Simulation summary

Y8SbB18 [#15], well-separated dopants | hybrid DFT (HSE06) | near-Fermi-level density of states (DOS, window half-width ≈ 0.4 eV): 0.205 states/eV per atom
Hf3Zr3FeBi2 [P-62m], Ta substituting for Zr, 16.7% Ta | DFT (r2SCAN) | near-Fermi-level density of states (DOS, window half-width ≈ 0.4 eV): 0.755 states/eV per atom
Pt6Ge3Si [#12], neutral germanium-on-platinum antisite (next to 3 Ge, 5 Pt and 2 Si), 30-site supercell | hybrid DFT (HSE06) | near-Fermi-level density of states (DOS, window half-width ≈ 0.4 eV): 0.268 states/eV per atom
RhAl3 [#194], gallium substitutional on aluminum (3-fold site), 1 out of 24 | DFT (PBEsol) | near-Fermi-level density of states (DOS, window half-width ≈ 0.4 eV): 0.229 states/eV per atom
cubic Laves phase TaCr2, gold substitutional on tantalum, 1 out of 8 | DFT (r2SCAN) | near-Fermi-level density of states (DOS, window half-width ≈ 0.4 eV): 0.839 states/eV per atom
Hf4CuGaC2 [P-6m2], Zn substituting for Cu, 1 in 4 | r2SCAN+rVV10 | near-Fermi-level density of states (DOS, window half-width ≈ 0.4 eV): 0.450 states/eV per atom
B2 NiAl [#221], tantalum substitutional on nickel, 1 out of 16 | MS-PBEl | near-Fermi-level density of states (DOS, window half-width ≈ 0.4 eV): 0.518 states/eV per atom
Ga [#63], (110) surface plane, film thickness 7.9 Å | SOGGA | near-Fermi-level density of states (DOS, window half-width ≈ 0.4 eV): 0.359 states/eV per atom
Mo2P [I4/mcm] | optB88-vdW | near-Fermi-level density of states (DOS, window half-width ≈ 0.4 eV): 0.741 states/eV per atom
RuO2 [#205], gallium substitutional on ruthenium, 1 out of 8 | DFT (PBEsol) | near-Fermi-level density of states (DOS, window half-width ≈ 0.4 eV): 0.549 states/eV per atom
Pd7InSb2As2 [#12], phosphorus substitutional on arsenic, 1 out of 8 | hybrid DFT (HSE06) | near-Fermi-level density of states (DOS, window half-width ≈ 0.4 eV): 0.260 states/eV per atom
Ti8PbO9 [R3m], far pair | DFT (PBEsol) | near-Fermi-level density of states (DOS, window half-width ≈ 0.4 eV): 0.337 states/eV per atom | pair association energy (negative favors association): -0.240 eV
HfTiCo2Cu2Al2 [P-4m2], neutral Al vacancy (14-fold site), 32-atom cell | DFT (r2SCAN) | near-Fermi-level density of states (DOS, window half-width ≈ 0.4 eV): 0.659 states/eV per atom
CuAgBiF8 [#8] | rev-vdW-DF2 (remark: doubtful: the average over energy may be far from the value at the Fermi level itself, and can even change the other way) | near-Fermi-level density of states (DOS, window half-width ≈ 0.4 eV): 0.427 states/eV per atom
Pd2AuZn [#123], mercury substitutional on gold, 1 out of 8 | HISS | near-Fermi-level density of states (DOS, window half-width ≈ 0.4 eV): 0.192 states/eV per atom
Ca2MgCu4Si3 [#21], lanthanum substitutional on calcium, 1 out of 6 | hybrid DFT (HSE06) | near-Fermi-level density of states (DOS, window half-width ≈ 0.4 eV): 0.336 states/eV per atom
Ta3ReS6Se2 [#8], antimony substitutional on selenium, 1 out of 4 | HSE06+D3(BJ) | near-Fermi-level density of states (DOS, window half-width ≈ 0.4 eV): 0.189 states/eV per atom
Ti3AuH3 [#223], neutral titanium-on-gold antisite, 28-site supercell | v2-sregTM | near-Fermi-level density of states (DOS, window half-width ≈ 0.4 eV): 0.521 states/eV per atom
Ta11NbCr4 [#221] | DFT (PBEsol) | near-Fermi-level density of states (DOS, window half-width ≈ 0.4 eV): 1.193 states/eV per atom | ΔH_mix relative to Nb3Cr (Fm-3m) and Ta3Cr (Fm-3m): -6.331 meV atom⁻¹
rhombohedral MoB2, platinum substitutional on molybdenum, 1 out of 8 | DFT (PBEsol) | near-Fermi-level density of states (DOS, window half-width ≈ 0.4 eV): 0.365 states/eV per atom
BaSr2Zn [#99], neutral zinc-site vacancy, 32-site supercell | optB88-vdW | near-Fermi-level density of states (DOS, window half-width ≈ 0.4 eV): 1.067 states/eV per atom
Co3CuAu5In6 [Cm], close pair | hybrid DFT (HSE06) | near-Fermi-level density of states (DOS, window half-width ≈ 0.4 eV): 0.237 states/eV per atom | spin polarisation near the Fermi level: -19.39 % | largest atomic spin magnetic moment: 2.009 μB
LaY2InO [P4/mmm], neutral B interstitial, 30-atom cell | hybrid DFT (HSE06) | near-Fermi-level density of states (DOS, window half-width ≈ 0.4 eV): 0.477 states/eV per atom
YbSi3 [#139] | DFT (r2SCAN) (remark: doubtful) | near-Fermi-level density of states (DOS, window half-width ≈ 0.4 eV): 0.825 states/eV per atom
MgHfCd2 [#123] | BLYP | near-Fermi-level density of states (DOS, window half-width ≈ 0.4 eV): 0.478 states/eV per atom
TaPd9Sb2 [#123], zinc substitutional on palladium (site 1 of 4), 11.1% Zn-doped | r2SCAN+SOC | near-Fermi-level density of states (DOS, window half-width ≈ 0.4 eV): 0.732 states/eV per atom
KFeF3 [Pm-3m], O substituting for F, 16.7% O | r2SCAN+rVV10 | near-Fermi-level density of states (DOS, window half-width ≈ 0.4 eV): 0.258 states/eV per atom | spin polarisation near the Fermi level: -99.50 % | total spin magnetic moment of the cell: 9 μB
AuAg6In2 [#12], neutral silver-on-indium antisite, 36-site supercell | DFT (LDA) | near-Fermi-level density of states (DOS, window half-width ≈ 0.4 eV): 0.279 states/eV per atom
La2Pd2Cu [#71] | r2SCAN+SOC | near-Fermi-level density of states (DOS, window half-width ≈ 0.4 eV): 0.712 states/eV per atom
2H-NbSe2 [P63/mmc], Sc substituting for Nb, 25% Sc | r2SCAN+D3(BJ) | near-Fermi-level density of states (DOS, window half-width ≈ 0.4 eV): 0.747 states/eV per atom
Cu3AsTe4 [#121], bismuth substitutional on arsenic, 1 out of 4 | DFT (r2SCAN) | near-Fermi-level density of states (DOS, window half-width ≈ 0.4 eV): 0.426 states/eV per atom
Al3N2P [#119], germanium substitutional on phosphorus, 1 out of 9 | DFT (PBEsol) | near-Fermi-level density of states (DOS, window half-width ≈ 0.4 eV): 0.100 states/eV per atom